crystal & system & functional & remark & result \\
\hline
gaseous VOF3 & name: trifluorooxovanadium & binary-encounter-Bethe (BEB) theory on Hartree-Fock orbitals with an ωB97M-V threshold & not checked against measurements; Hartree-Fock's electronic state may differ from DFT's & electron-impact total ionization cross section (TICS) at 15 eV 0.0746 Å²; electron-impact total ionization cross section (TICS) at 20 eV 0.594 Å²; electron-impact total ionization cross section (TICS) at 30 eV 2.62 Å²; electron-impact total ionization cross section (TICS) at 50 eV 4.92 Å²; electron-impact total ionization cross section (TICS) at 70 eV 5.97 Å²; electron-impact total ionization cross section (TICS) at 100 eV 6.56 Å² \\
WZ Al0.67Sc0.33N(0001) between N-terminated WN(0001) plates with no voltage across them & 8 cation planes thick, ordered alloy with zigzag chains of the rarer cation, NiAs-type WN strained to fit the film, abrupt single-domain model, planes counted from the interface that the polarization points away from & r2SCAN+rVV10 & not checked against measurements; an electrode reconstructed & DOS(E_F) of cation plane 1 0.0064 per eV per cation; DOS(E_F) of cation plane 2 0.0042 per eV per cation; DOS(E_F) of cation plane 3 0.00057 per eV per cation; DOS(E_F) of cation plane 4 0.00022 per eV per cation; DOS(E_F) of cation plane 5 0.00052 per eV per cation; DOS(E_F) of cation plane 6 0.00029 per eV per cation \\